[HSE06-D3(BJ)//r2SCAN+rVV10 with a ωB97M-V cluster correction] silicon (111) with a full monolayer of OH, one on each top-layer atom, etch step (*Si)3Si(OH) + HCl(g) → (*Si)3SiCl + H2O(g) (HCl replacing OH), cell area 1.15 nm² (remark: r2SCAN+rVV10 missed its lab check on barriers; a higher saddle may lie on the way; a lower path may exist; the saddle covers only a later part of the step; the saddle covers only part of the step): transition-state energy relative to the adsorbed products = 0.52 eV
[RPBE//r2SCAN+rVV10] α-cristobalite SiO2(101) with 4.9 single Si-OH groups per nm², reaction O-SiMe3* + Hf(NEtMe)4 → O-Hf(NEtMe)3* + SiMe3(NEtMe) (inhibitor's displacement; following O-H* + SiMe3(NMe2) → O-SiMe3* + HNMe2; the grafted Si is bonded to one O of the surface), 1.63 nm² supercell (remark: not checked against measurements; a higher saddle may lie on the way; other bonds change too): barrier for the back reaction of the adsorbed products = 2.48 eV